crystal & symmetry & functional & remark & energy of mixing from NbCu2 and NbAg2 in the P6/mmm structure [meV/atom] \\
\hline
Nb2CuAg3 & P-6m2 & BLYP & doubtful: it includes the strain energy of another functional's geometry & 35.42 \\